the one-electron reduction of [MnCl2(H2O)4]⁺ to [MnCl2(H2O)4] in aqueous solution was studied in r2SCAN-D4/SMD//B3LYP-D4 with 12 explicit outer waters (remark: the method's mean absolute error on like measurements is 0.30 V), where its standard reduction potential vs. SHE equals 1.05 V.